α-quartz SiO2(10-10) with 7.6 vicinal silanols per nm², F atom (in F5W; bonded to W; accepting an H bond from O; one of 5 alike) of the adsorbed product of the step O-H* + WF6 → O-WF5* + HF, coverage 0.76 per nm² / r2SCAN ΔSCF on r2SCAN+rVV10 geometries (remark: its lab check passed, but had no case like this; the product may have lower forms) / F 1s binding energy (referenced to the vacuum level of the adsorbate-free surface, calibrated to one measured line): 692.13 eV
ZrO₂(1̄11) (monoclinic, hydroxylated, bridging OH at 4.5 nm⁻²), F atom (bonded to C, and to Zr of the surface) of intact adsorbed CHF3, areal coverage of 0.75 per square nanometer / PBEsol ΔSCF on r2SCAN+rVV10 geometries (remark: its lab check passed, but had no case like this) / F 1s binding energy (referenced to the vacuum level of the adsorbate-free surface, calibrated to one measured line): 693.18 eV
β-Si₃N₄(0001):F,NH (6.0 and 6.0 nm⁻²), surface F atom (bonded to Si, and to Hf of the adsorbate; level with the adsorbate-free surface's top heavy atom) beside intact adsorbed HfCl4, areal coverage of 0.67 per square nanometer / PBEsol ΔSCF on r2SCAN+rVV10 geometries (remark: its lab check passed, but had no case like this) / F 1s binding energy (referenced to the vacuum level of the adsorbate-free surface, calibrated to one measured line): 692.35 eV
GaN(101̄0) with one NH₂ on each surface Ga atom and one H on each surface N atom, F atom (no bond to the surface; accepting 3 H bonds from N) of reacted HF (split into F (with no bond to the surface) and H (on N)), areal coverage of 1.01 per square nanometer / PBEsol ΔSCF on r2SCAN+rVV10 geometries (remark: its lab check passed, but had no case like this; other products may be lower) / F 1s binding energy (referenced to the vacuum level of the adsorbate-free surface, calibrated to one measured line): 686.90 eV